Computed values

| compound | symmetry | system | functional | remark | result |
|---|---|---|---|---|---|
| intermetallic La3Pd2CuAl3 | #189 | - | r²SCAN+SOC | - | average DOS within approximately ±0.2 eV of the Fermi level 0.539 states/eV per atom |
| Ta2W2S5Se3 | P3m1 | neutral Ta-on-W antisite (site 1 of 2), 36-atom cell | HSE06+D3(BJ) | - | average DOS within approximately ±0.4 eV of the Fermi level 0.325 states/eV per atom |
| intermetallic Sc2TaV5Ru8 | #139 | - | PET-OMat-S (machine-learned potential) | - | cell volume per atom 14.6 Å^3/atom |
| LiAlO2 (lithium aluminum oxide) | #141 | Cd_Al center, substituted fraction x = 1/10 | HSE06 | - | energy of substitution 8.77 eV |
| MnHfSb2 (manganese hafnium antimonide) | #164 | (10-10) surface, film 6.9 angstroms in thickness | PET-OMat-S (machine-learned potential) | - | specific surface energy 0.88 J/m^2 |
| BaNiGe (barium nickel germanide) | #129 | - | r²SCAN | - | ΔHf -0.51 eV per atom |
| Co5Pt2 | C2/m | (001) surface, 17.1 Å film | r²SCAN | - | average DOS within approximately ±0.2 eV of the Fermi level 0.795 states/eV per atom; spin polarization near EF -70.09 %; highest spin magnetic moment among all atomic sites 2.188 μ_B |
| FrAgS (francium silver sulfide) | #63 | (100) surface, film 10.7 angstroms in thickness | HSE06 | - | theoretical bandgap energy 2.61 eV |
| BaIrGaO6 | P312 | (11-20) surface, 10.4 Å film | PBEsol | - | specific surface energy 0.60 J/m^2 |
| intermetallic MgSc2Mn(110) surface | #123 | film 8.9 angstroms in thickness | HSE06 | - | average DOS within approximately ±0.2 eV of the Fermi level 0.460 states/eV per atom; spin polarization near EF 27.69 %; highest spin magnetic moment among all atomic sites 3.827 μ_B |
| TiMn2Sb | Fm-3m | (110) surface, 4.2 Å film | BEEF-vdW | doubtful | work function 4.17 eV |
| intermetallic Fe6CoPt | #139 | Al_Pt center, substituted fraction x = 1/4 | PBEsol+DMFT | - | largest persistent d-electron local moment in the paramagnet 2.219 μ_B; maximum instantaneous local moment of a d shell 2.565 μ_B |
| intermetallic AuCu4Zn4 | #139 | In_Zn center, substituted fraction x = 1/12 | PBEsol | doubtful | energy of substitution 0.56 eV |
| MgBi2O6 | P42/mnm | Re substituting for Bi, 1 in 8 | r²SCAN+D3(BJ) | - | M_tot per cell 0.074 μ_B; highest spin magnetic moment among all atomic sites 0.023 μ_B |
| intermetallic SrAuBi(110) surface | #216 | film 12.5 angstroms in thickness | HSEsol | doubtful: this k-mesh is coarse for a metal | electron affinity 3.40 eV |
| Ga3VO7 (gallium vanadium oxide) | #160 | Ge_Ga center, substituted fraction x = 1/9 | r²SCAN | doubtful: two programs disagree under PBEsol | highest spin magnetic moment among all atomic sites 0.927 μ_B |